Mn₈Si₃Sb₃ (Fmm2, orthorhombic) / r2SCAN / volume per atom 16.6 Å^3/atom